crystal & symmetry & theory & remark & mixing enthalpy with respect to C2/m Ta$_2$SnO$_6$ and C2/m Nb$_2$SnO$_6$ [meV/atom] \\
\hline
NbO$_6$SnTa & Cm & DFT-HSE06 & doubtful: the cell and its end members may not have kept one structure & -7.808 \\